First-principles data

* neodymium oxysulphide (P-3m1): PBEsol+SOC magnetic moment 1.2 Bohr magnetons per atom
* Ga6Mn5 (Immm), (001) face, d_slab = 11.8 Å: PBEsol magnetic moment 1.2 Bohr magnetons per atom
* PtSc6Se5 (C2/m), (010) face, d_slab = 5.7 Å: r2SCAN surface energy 0.9 J m⁻²
* Cu4PdPt5 (P4/mmm), (110) face, d_slab = 3.9 Å: PBEsol theoretical energy gap 0.0 eV
* Ba2GeNAs (P2_1/m), (010) face, d_slab = 6.3 Å: HSE12 ionization energy 3.0 eV
* wadsleyite (dimagnesium silicate), Si-site Pb, substituted fraction x = 1/8: HSE06 cell length a 5.754 Å, lattice constant b 11.59 Å, cell length c 8.322 Å, average bond length at the dopant site (4 nearest neighbors) 2.019 Å, volume change per atom 3.145 %
* Ga2In3ScN6 (P3m1), neutral vacancy on the N sublattice (site 3 of 6), 36-atom supercell: r2SCAN (remark: doubtful: the moment doesn't fit the electron count, so bands are partly filled on this k-mesh) net spin magnetization integrated over the cell 0.875 μ_B, highest spin moment of any atom 0.076 μ_B
* HfTaSe2Te2 (C2/m), sheet, 1 layer: r2SCAN+D3(BJ)-ATM energy of cleavage 0.3 J m⁻²
* Sb2AsS2 (C2/m), Nb substituting for Sb (3-fold site), 1 in 12: r2SCAN+D3(BJ) cell length a 10.52 Å, lattice constant b 3.994 Å, cell length c 11.87 Å, average bond length at the dopant site (3 nearest neighbors) 2.674 Å, volume change per atom -5.220 %
* Sn2Cd2Ag4Te7Se (Cm), middle impurity pair: LDA theoretical energy gap between occupied and unoccupied states 0.000 eV
* NbRbCl6 (R-3m), Cl-site Se, substituted fraction x = 1/24: PBEsol net spin magnetization integrated over the cell 1 μ_B, highest spin moment of any atom 0.459 μ_B
* SnLa4Se3 (I4/mmm), Sn-site Sb, substituted fraction x = 1/4: optB88-vdW (remark: doubtful: it includes the strain energy of another functional's geometry) ΔE_sub -0.8 eV